According to PBEsol, the band of the O-H stretch of OH bonded to Hf (the 3rd highest in wavenumber of 3 such; one mode per cell) at the reacting site before the step Hf-O-H* + SiH(NMe2)3 → Hf-O-SiH(NMe2)2* + HNMe2 (earlier: HfCl4 binds at O-H and loses Cl as HCl, then H2O replaces the grafted group's Cl with OH, releasing HCl (three times)) on α-cristobalite SiO$_{2}$(101) surface with 4.9 single silanol groups per nm² (1.6 nm² supercell) (remark: not checked against measurements) has an integrated IR absorption intensity per cell, polarised along the surface normal of 23 km/mol.

According to r2SCAN+rVV10//rev-vdW-DF2, the reaction SiHF* → SiH* + F* on Si-terminated HfSi(210) (axes b < c < a) (remark: not checked against measurements) has a ΔE of reaction with adsorbates at infinite separation of -0.14 eV.

According to G0W0@ωB97X-D3(BJ)//ωB97X-D3(BJ), gaseous CuCp(OH) (name: (cyclopentadienyl)(hydroxo)copper) (remark: not checked against measurements) has an IE of occupied level 1, numbered from the top with degenerate levels merged of 8.5 eV, an IE of occupied level 2, numbered from the top with degenerate levels merged of 8.7 eV, an IE of occupied level 3, numbered from the top with degenerate levels merged of 9.3 eV, an IE of occupied level 4, numbered from the top with degenerate levels merged of 10.0 eV, an IE of occupied level 5, numbered from the top with degenerate levels merged of 10.3 eV and an IE of occupied level 6, numbered from the top with degenerate levels merged of 10.5 eV.

At the r2SCAN molecular dynamics level, one impact of a neutral 15 eV Ar atom on O-covered W(110) (14.2 O nm⁻², added to the bare surface) (incident along the normal, aimed at a point 0.1 Å from the middle of the widest gap between the top atoms, on a line that passes 1.47 Å from O 1.2 Å above the top and 1.59 Å from O 1.2 Å above the top, slab at 0 K, depths below the host's highest atom, negative above it) (remark: one trajectory, not a mean) shows a slab kinetic energy at 1.3 fs of 0.00 eV, a slab kinetic energy at 8.9 fs of 0.00 eV, a slab kinetic energy at 16.6 fs of 0.04 eV, a slab kinetic energy at 26.3 fs of 1.12 eV, a slab kinetic energy at 45.3 fs of 3.57 eV and a slab kinetic energy at 47.5 fs of 3.70 eV.

At the r2SCAN+rVV10 level, tetragonal (P42/nmc) HfO2 with Sr on 3.12% of the cation sites and W on 3.12% of the cation sites (stress-free, one quasi-random Hf30SrWO64 cell) (remark: the tetragonal cell is distorted, and is tetragonal only on average) shows a volume/cation of 33.43 Å^3.

According to PBEsol ΔSCF on r2SCAN+rVV10 geometries, an F atom (bonded to Si of the surface; F-surface Si 1.58 Å) of reacted SF6 (split into F2S (on N) and 4 × F (on Si)) on beta-Si$_{3}$N$_{4}$ (0001) (clean surface) (θ = 0.67 nm⁻²) (remark: not checked against measurements; the surface is metastable, as it has a lower form; other products may be lower) has a ΔBE(F 1s) vs. F bonded to S in SF$_{6}$(g) of -3.53 eV.

At the r2SCAN level, a free-standing 2.2 nm thick (110) film of tetragonal Os$_{2}$Al$_{3}$ [#139] (number of atomic layers: 10, T: 300 K, transport axis: [1-10]) (remark: not checked against measurements) shows a width-normalized ballistic conductance at ΔE$_{F}$ = -0.2 eV of 17.7 G₀/nm, a width-normalized ballistic conductance at ΔE$_{F}$ = -0.1 eV of 16.1 G₀/nm, a width-normalized ballistic conductance at ΔE$_{F}$ = +0.1 eV of 11.2 G₀/nm and a width-normalized ballistic conductance at ΔE$_{F}$ = +0.2 eV of 10.1 G₀/nm.

At the r2SCAN ΔSCF on r2SCAN+rVV10 geometries level, an F atom (bonded to B; one of 3 alike) of intact adsorbed BF3 on Si(100)-(2×1), with one NH2 and one H on each dimer, and every NH2 on the same side of the row (coverage 0.85 per nm²) (remark: its lab check passed, but had no case like this) shows a F 1s core ionization energy (relative to the vacuum level of the surface with no adsorbate, calibrated using one experimental peak) of 690.08 eV.

According to r2SCAN ΔSCF on HSE06 geometries, an O atom (bonded to 2 Ge at 1.74 to 1.77 Å with an angle of 128°; 3.2 Å from the defect's centre; 0.6 Å into the amorphous GeO2 from the interface) at a Ge dangling bond (backed by three Ge) with added F (charge 0; 0.7 Å into the Ge from the interface) in a stack of nitrided GeO2 on Ge(001) (remark: atoms' shifts narrowly missed their lab check; one small model of the interface) has an O 1s core-level shift (CLS) referenced to the same atom in the defect-free cell of -0.14 eV.

At the r2SCAN molecular dynamics level, the recoil ejection of O from the surface of bare wz-ZnO(10-10) (cell 1.34 nm², 0 K, highest O in the slab (3 O-Zn bonds to the surface) recoiling with 7.89 eV at 25° from the outward normal, azimuth random and open, single trajectory) shows a change in potential energy ΔU at t = 6.59 fs of 1.06 eV, a change in potential energy ΔU at t = 12.87 fs of 2.78 eV, a change in potential energy ΔU at t = 20.38 fs of 4.34 eV, a change in potential energy ΔU at t = 32.36 fs of 5.15 eV, a change in potential energy ΔU at t = 46.27 fs of 5.62 eV and a change in potential energy ΔU at t = 64.04 fs of 5.97 eV.

According to r2SCAN, a near-interface V_Ga for Si$_{3}$N$_{4}$ on polar-face Al$_{0.25}$Ga$_{0.75}$N (3.2 Å from interface 1 on the Al$_{0.25}$Ga$_{0.75}$N side, metal-face Al$_{0.25}$Ga$_{0.75}$N(0001) in contact with Si$_{3}$N$_{4}$) (remark: one site in one model; one charge is only metastable; a broken-symmetry spin state; the same calculation in HSE06 missed its lab check) has a (+1/0) charge transition level above the VBM of Al$_{0.25}$Ga$_{0.75}$N of -0.17 eV.

According to rev-vdW-DF2, CH$_{3}$CHI adsorbed on Mo(110) with a precoverage of 10.7 CO nm⁻² (1.12 nm² surface supercell) (remark: the layer rearranges into a higher form than its reference, and a lower one may exist; an adsorbed state may be short-lived) has a total net Bader charge summed over the adsorbate atoms of -0.07 e, an adsorption-induced work function change of -0.57 eV and an upper end of the adsorbate's harmonic vibrational spectrum of 3114 cm-1.

According to PBEsol at r2SCAN's lattice, Cd on the Ga site adjacent to interstitial Be in gallium nitride (GaN) (charge +1, C1 but nearly Cs symmetry, local vibrational mode: the 2nd highest of 7) has a harm. freq. of 813 cm-1.

At the RPBE ΔSCF on r2SCAN+rVV10 geometries level, a surface Ti atom (bonded to 8 Si, and to C and Ru of the adsorbate; level with the adsorbate-free surface's top heavy atom; one of 2 alike) beside intact adsorbed RuCp2 on bare TiSi$_{2}$ (001) substrate (C54 phase) (θ = 0.64 nm⁻²) (remark: its lab check passed, but had no case like this; the thin slab distorts; the surface is metastable, as it has a lower form; partly dissociated, with a bond stretched by over 18%; a bond of the surface opens) shows a titanium 2p3/2 core-electron binding energy shift (ΔCEBE) from the same level in the substrate of 0.60 eV.

At the HSE06 level, Hg on the In site in bixbyite indium oxide (In site type: 6 × O at mean 2.19 Å, spin polarization 0 μB at q = +1 and 1 μB at q = 0) shows a trap level E$_{t}$ − E$_{v}$ (0/+1) of 0.88 eV and a trap depth E$_{c}$ − E$_{t}$ (0/+1) of 1.72 eV.

At the r2SCAN on HSE06 geometries level, C on the O site adjacent to Ti on the Hf site in monoclinic hafnium oxide [#14] (S = 1/2 center of charge +1 and roughly C1 symmetry, on the O site coordinated by 3 Hf at 2.08 Å on average) (remark: this charge is never the stable one) shows a spin population summed over all C atoms of 0.60 electrons, a spin population summed over all Hf atoms of 0.05 electrons, a spin population summed over all O atoms of 0.25 electrons and a spin population summed over all Ti atoms of 0.10 electrons.

At the r2SCAN level, a threefold-coordinated C atom (Si_3≡C•) near the interface of SiO$_{2}$ on polar 4H-SiC faces (0.8 Å into the 4H-SiC from interface 2, the C face, (000-1), of 4H-SiC against SiO2, total charge +1, reaction: among the atoms of C-H + H in a bond of the channel, a step that breaks C-H and Si-H and forms C-H and C-Si) (remark: one path at one site in one model; a more direct path may be much lower; the same calculation in HSE06 missed its lab check) shows a TS energy w.r.t. neutral DB + H$_{2}$(g) + h⁺ at E$_{VBM}$(4H-SiC) of -0.65 eV.

According to PBEsol ΔSCF on r2SCAN+rVV10 geometries, an O atom (bonded to 2 H, and to Ga of the surface) of intact adsorbed H2O on bare GaAs(110) (coverage 0.74 per nm²) (remark: not checked against measurements) has an O 1s CLS relative to O coordinated to 2 H in an isolated H$_{2}$O molecule of -1.49 eV.

According to vdW-DF2, MeOH adsorbed on bare TiC(100) (coverage 0.82 per nm², intact) has a shortest O-Ti bond length between adsorbate and surface of 2.33 angstrom.

At the transition-state theory with Eckart tunneling on ωB97M-V//ωB97X-D3(BJ) level, the gas-phase protolysis Cu(iPr-amd) + (CH3)2NNH2 → Cu(CH3N(CH3)NH) + HiPr-amd (HiPr-amd: N,N'-diisopropylacetamidine, iPr-amd: N,N'-diisopropylacetamidinate) (remark: this method missed its lab check on rates; in ωB97M-V at 300 °C it's limited by the products' separation, so only an upper bound; overstated, as the saddle lies below the reactants) shows a log10 of the per-collision reaction probability at 100 °C in the high-pressure limit of -6.7, a log10 of the per-collision reaction probability at 200 °C in the high-pressure limit of -5.2, a log10 of the per-collision reaction probability at 300 °C in the high-pressure limit of -4.2 and a log10 of the per-collision reaction probability at 400 °C in the high-pressure limit of -3.4.

At the r2SCAN level, an O atom (bonded to 1 In, 1 Ga and 2 Zn; 2.80 Å from the defect) at an O vacancy (charge +2; the missing O was bonded to 2 Ga and 1 Zn; nearest metals Ga at 1.4 Å, Zn at 2.2 Å, Ga at 2.5 Å, Zn at 2.7 Å and Zn at 2.8 Å) in amorphous 2:1:3 indium-gallium-zinc oxide (remark: such values missed their lab check; a learned potential made the glass; includes a lasting rearrangement of the glass) shows a NQCC C_Q for ¹⁷O of -3.29 MHz and an EFG asymmetry parameter η of 0.31.

At the optB88-vdW on rev-vdW-DF2 geometries level, an ordered monolayer of the alkyne C12H5F17 (R-C≡CH → RCC* + ½ H2, R = 1H,1H,2H,2H-perfluorodecyl) on bare Au(111) substrate (2.29 × 10¹⁴ molecules/cm², 1 per cell) (remark: this kind of calculation missed its lab check; such changes were mostly too negative; noisy by about 0.05 eV; without the herringbone reconstruction) shows a ΔWF upon coating of -0.62 eV.

According to RPBE on r2SCAN geometries, vacancy-mediated migration of La in cubic ruthenium monosilicide (RuSi) [#221] (substitutional on the Si site, paired with V_Si) (remark: not checked against measurements) has a solute–vacancy binding enthalpy at 0 K (positive when the pair is bound) of 0.12 eV.

According to optB88-vdW//rev-vdW-DF2, the reaction SiH2I2* → SiHI2* + H* on Ni/Si-terminated NiSi(111) precovered with 1.3 iPr-amd per nm² (1.54 nm² cell, iPr-amd: N,N'-diisopropylacetamidinate) (remark: the same calculation in rev-vdW-DF2 missed its lab check on clean surfaces' barriers; any barrier to entering the layer is left out) has a transition-state energy referenced to the vapor-phase reactant of -0.57 eV.